- gas-phase dissociative ionization e⁻ + BMe2(SiCl3) → BMe(SiCl3)⁺ + CH3 + 2 e⁻: B2GP-PLYP-D3(BJ)//ωB97X-D3(BJ) (remark: not checked against measurements) 0 K thermochemical threshold energy 11.22 eV
- the gas-phase dissociative electron attachment e⁻ + AlCl2(OtBu) → AlCl2⁻ + OtBu: ωB97M-V//ωB97X-D3(BJ) (remark: not checked against measurements) 0 K thermochemical threshold energy 2.56 eV
- gas-phase dissociative electron attachment e⁻ + AlMe3(PH3) → AlMe2(PH3) + CH3⁻: CCSD(T)//ωB97X-D3(BJ) (remark: not checked against measurements) 0 K thermochemical threshold energy 3.49 eV
- gas-phase dissociative ionization e⁻ + Si(nBu)Cl2 → SiCl2⁺ + nBu + 2 e⁻: B2GP-PLYP-D3(BJ)//ωB97X-D3(BJ) (remark: not checked against measurements) 0 K thermochemical threshold energy 11.45 eV
- gas-phase dissociative ionization e⁻ + BH2(OSiMe3) → BH(OSiMe3)⁺ + H + 2 e⁻: PBE0-D3(BJ)//ωB97X-D3(BJ) (remark: not checked against measurements) 0 K thermochemical threshold energy 9.86 eV
- gas-phase dissociative ionization e⁻ + YH(OMe)2 → Y(OMe)2⁺ + H + 2 e⁻: r²SCAN-D4//ωB97X-D3(BJ) (remark: not checked against measurements) 0 K thermochemical threshold energy 8.22 eV
- gas-phase ion-pair formation e⁻ + TiCl3(NEtMe) → TiCl3⁻ + NEtMe⁺ (rearranged) + e⁻: B2GP-PLYP-D3(BJ)//ωB97X-D3(BJ) (remark: not checked against measurements) 0 K thermochemical threshold energy 6.58 eV
- gas-phase dissociative electron attachment e⁻ + ZnMe(hmds) → ZnMe⁻ + hmds, hmds: bis(trimethylsilyl)amido: PBE0-D3(BJ)//ωB97X-D3(BJ) (remark: not checked against measurements) 0 K thermochemical threshold energy 3.17 eV
- the gas-phase dissociative electron attachment e⁻ + SnCl2(NHMe2) → SnCl2⁻ + HNMe2: PBE0-D3(BJ)//ωB97X-D3(BJ) (remark: not checked against measurements) 0 K thermochemical threshold energy -0.45 eV
- gas-phase ion-pair formation e⁻ + MoO2(OMe) → MoO2⁻ + OCH3⁺ (rearranged) + e⁻: ωB97M-V//ωB97X-D3(BJ) (remark: not checked against measurements) 0 K thermochemical threshold energy 9.46 eV
- ion-pair production in the gas phase (e + SeOF₂ → SeOF⁺ + F⁻ + e): CCSD(T)//ωB97X-D3(BJ) (remark: not checked against measurements) 0 K thermochemical threshold energy 10.16 eV
- gas-phase dissociative ionization e⁻ + TaCl4(SMe) → TaCl3(SMe) + Cl⁺ + 2 e⁻: PBE0-D3(BJ)//ωB97X-D3(BJ) (remark: not checked against measurements) 0 K thermochemical threshold energy 16.59 eV